- K$_2$CaMgBi$_2$ in Pmc2$_1$, No. 26: r²SCAN+rVV10 ρ 4.67 g/cm3, cohesive energy of the solid 2.55 eV/atom